r2SCAN meta-GGA gives ordered Ta1.5Nb1.5VIr4Ge4 (001) [P-4] (remark: may be polar) a γ_surf of 2.60 J/m2.

r2SCAN meta-GGA gives Ni3Ge (0001) [P63/mmc] (no spin) a γ_surf of 1.69 J/m2.